surface reaction CHCO_ads → CHC_ads + O_ads on single-crystal Cu(111) | RPBE//rev-vdW-DF2 | intrinsic activation energy of the surface step, from the adsorbed reactant: 2.72 eV
face-centered cubic Rh, Mg substitutional (Mg_{Rh}) | RPBE (remark: the same calculation in PBEsol missed its lab check) | diagonal component of the isotropic elastic dipole tensor, P_11 = P_22 = P_33 (positive for lattice expansion): 3.1 eV
regular O atom near the a-Al₂O₃/a-In₃GaZn₂O₈ interface, 2.8 Å into the amorphous In3GaZn2O8 from interface 2, total charge +1, reaction: O-H → H on another O, sought towards the channel's middle | r2SCAN (remark: one path at one site in one model; not checked against measurements) | energy barrier from the initial state to the transition state: 0.09 eV | activation energy for the reverse reaction, E_a,r: 0.17 eV | reaction energy, ΔE: -0.09 eV
HfO₂ glass, one Ne atom, in the ring of 4 Hf and 4 O forming one cell's limiting constriction, whose centre lies 1.47 Å from the nearest atom of the undistorted network, shortest contact 2.12 Å for Ne···O | transition-state theory on r2SCAN+rVV10 (remark: not checked against measurements; a learned potential made the glass; bonds of the glass change; uncertain by an order of magnitude or more; a real film may be far more permeable) | log₁₀ gas permeability in mol·m/(m²·s·Pa), that cell, dilute limit, 25 °C: -63.4 | log₁₀ gas permeability in mol·m/(m²·s·Pa), that cell, dilute limit, 200 °C: -45.2 | log₁₀ gas permeability in mol·m/(m²·s·Pa), that cell, dilute limit, 400 °C: -36.0
bare Al(111), reaction SiMe3(NMe2) → SiMe3* + NMe2* (dissociative adsorption), 1.10 nm² cell | rev-vdW-DF2//r2SCAN+rVV10 (remark: not checked against measurements) | adsorption energy before reaction (negative if bound): -0.71 eV | ΔE_rxn from the separated reactants to the product: -0.23 eV
aqueous oxidation of the Ge-Ge bond of Ge(SiH3)2(OH)-GeH3 (a cluster model of SiGe) by peracetic acid, +3 explicit H2O, 1 M etchant, 1-step oxidation | ωB97M-V/SMD//B3LYP-D4 (remark: this method missed its lab check; probably too high, as this functional overestimates saddles with a long O-O bond) | Gibbs energy of the transition state relative to the separated reactants (3 Ge-O bonds form, Ge-Ge breaks and O-O breaks, 25 °C): 131.9 kJ/mol
isolated neutral Se–Pt diatomic system, lowest potential curve found, separated-atom asymptote set to zero | scalar-relativistic PBE0 (remark: not checked against measurements; lacks spin-orbit coupling, which matters here) | E_int at R = 1.1 Å: 130.2 eV | E_int at R = 1.2 Å: 79.57 eV | E_int at R = 1.3 Å: 48.04 eV | E_int at R = 1.4 Å: 28.15 eV | E_int at R = 1.5 Å: 15.50 eV | E_int at R = 1.6 Å: 7.470 eV
interstitial H at the coincidence interface of Al-terminated θ-CuAl2(001) with Ti(0001), one solute atom per 1.08 nm², matched at 3:15 surface cells, rotated by 15°, Ti strained by 0.1% and -3.6% | PBEsol (remark: not checked against measurements; an idealized interface, with no sites tried inside the Ti; the partner has distorted; the interface was relaxed in a higher electronic state) | segregation energy for the energetically preferred site, interstitial solute in bulk CuAl₂ as reference (negative = stable segregation): -1.19 eV